{"compound": "amorphous indium-zinc oxide (1:3 In:Zn)", "system": "Zn atom (bonded to 3 O; to 4 O without the defect; 2.82 Å from the defect) at an O vacancy holding one H (charge -1; as H on metal; the missing O was bonded to 4 Zn; nearest metals Zn at 1.3 Å, Zn at 1.7 Å, Zn at 1.7 Å, Zn at 2.8 Å and In at 3.3 Å)", "method": "HSE06 on r2SCAN geometries", "remark": "such values missed their lab check; a learned potential made the glass; it may ionize in a larger cell; metals trap two of the electrons, and in HSE06 such forms are almost never as stable as charge +1; includes a lasting rearrangement of the glass", "⁶⁷Zn quadrupole coupling C_Q (eQV_zz/h) [MHz]": 53.6}
{"compound": "reaction [Ca(H2O)9]²⁺ + C2H3O2⁻ ⇌ [Ca(C2H3O2)(H2O)6]⁺ + 3 H2O in aqueous solution", "system": "ligand, in any protonation state: acetate", "method": "ωB97M-V/C-PCM//B3LYP-D4 with no outer waters", "remark": "the same calculation in ωB97M-V/SMD missed its lab check", "decadic logarithm of the complexation constant at 25 °C": 9.6}